Simulation summary

Task: estimate the PBEsol result for CaZr2Ir2 [I4/mmm] (under biaxial strain of +1.5% in the (001) plane).
Answer: lowest optical phonon at the zone centre (negative if imaginary) 97.56 cm⁻¹

Q: What does vdW-DF-cx give for InSbTe3 [R3m] (+3% shear strain between [1-100] and [0001])?
A: The density of states within about 0.2 eV of the Fermi level is 0.095 states/eV per atom.

Task: estimate the PBEsol result for Hg5S4Te [I-4m2].
Answer: elastic constant C44 15.62 GPa, Poisson's ratio (Hill average) 0.391, longitudinal speed of sound in a polycrystal 3.074 km/s, transverse speed of sound in a polycrystal 1.300 km/s and elastic Debye temperature 145.8 K

Task: estimate the MACE-MPA-0+D3(BJ) (machine-learned potential) result for Be2CuGaSe4 [I-42m].
Answer: lowest optical phonon at the zone centre (negative if imaginary) 90.64 cm⁻¹

Q: What does LDA give for Li4CuAsBrCl [Imm2]?
A: The volume is 20.4 Å³/atom.

Q: What does r2SCAN give for Y2AlAg [Fm-3m]?
A: The density is 5.382 g/cm³, the mean distance to the nearest neighbour is 3.152 Å, the lattice constant a is 7.280 Å and the mean distance from the Al site to its 8 nearest neighbours is 3.152 Å.

Task: estimate the DD-r²SCANH result for ZnS [P3m1] (under biaxial strain of -1.5% in the (10-10) plane).
Answer: computed smallest direct gap 3.954 eV
Measurements on unstrained ZnS (zincblende, F-43m) find a band gap of 3.68 eV (300 K).

Q: What does M05 give for PbGeSiN4 [Imma]?
A: The computed smallest direct gap is 2.522 eV.

Q: What does SevenNet-l3i5 (machine-learned potential) give for Ag2PdS2 [Cmc21] (remark: doubtful: it relaxed to a cell whose proportions differ from the given one's by over 8%)?
A: The volume is 20.2 Å³/atom.

Task: estimate the HSE06 result for MgCd3S2TeSe [Cm] (remark: doubtful: it includes the strain energy of another functional's geometry).
Answer: energy of mixing from MgCd3S2Se2 and MgCd3S2Te2 in the Fmm2 structure 1.862 meV/atom

Q: What does HSE06 give for ZnAgGaSe2S [P1]?
A: The computed smallest direct gap is 1.453 eV.

Q: What does optB86b-vdW give for InMoO4F [C2/m] (+1.5% uniaxial strain parallel to [001])?
A: The computed smallest direct gap is 3.995 eV.